First-principles data

Calculations on InAl4As4Sb(11-20) surface (R3m) (film thickness 8.3 Å) with DFT-LDA yield an electron affinity (EA) of 4.19 eV.

Calculations on Zn2Cd2SSe2Te (Amm2) with HSE12 yield a calculated Eg of 1.71 eV.

With r2SCAN meta-GGA, we obtain for SrY2Ni4Ga2(010) surface (C2/m) (film thickness 4.1 Å) a surface energy of 1.32 J/m².

With HSE06 hybrid DFT, we obtain for CuNb2O6(100) surface (P-1) (film thickness 10.9 Å) (remark: not the ground state) an ionization potential (IP) of 7.42 eV.